Simulation summary

formula  system  theory  remark  ΔE_rxn of the conversion [eV]
amorphous SiO2 with 1.4 free OH per nm²  reaction Si* + 2 In(CH3)3(g) → [2 In in Si's place, with 2 CH3 adsorbed]* + Si(CH3)4(g) at a top Si atom (originally bonded to 4 O), 1.45 nm² cell  rev-vdW-DF2//r2SCAN+rVV10  not checked against measurements; a state may be metastable; another Si also takes a fifth neighbour, which the equation doesn't show; one patch of a glass that a learned potential made; the site is in a strained three-membered ring; the surface is metastable, as it has a lower form  -1.70
clean (-111)-oriented slab of monoclinic ZrO2  reaction Zr* + 2 B(CH3)3(g) → [2 B in Zr's place, with 2 CH3 adsorbed]* + Zr(CH3)4(g) at a top Zr atom (originally bonded to 6 O), 1.33 nm² cell  RPBE//r2SCAN+rVV10  not checked against measurements  4.45
β-Ga2O3 (010), clean surface  reaction Ga* + Al(C2H5)3(g) → [1 Al in Ga's place]* + Ga(C2H5)3(g) at a top Ga atom (originally bonded to 3 O), 1.37 nm² cell  HSE06-D3(BJ)//r2SCAN+rVV10  not checked against measurements; the surface is metastable, as it has a lower form  -2.50
bare CaO(100)  reaction Ca* + SiF4(g) → [1 Si in Ca's place, with 2 F adsorbed]* + CaF2(g) at a top Ca atom (originally bonded to 5 O), 1.37 nm² cell  RPBE//r2SCAN+rVV10  not checked against measurements  0.10
pristine Cr2O3(01-12) surface  reaction Cr* + NbCl5(g) → [1 Nb in Cr's place, with 2 Cl adsorbed]* + CrCl3(g) at a top Cr atom (originally bonded to 5 O), 1.32 nm² cell  HSE06-D3(BJ)//r2SCAN+rVV10  not checked against measurements  -1.61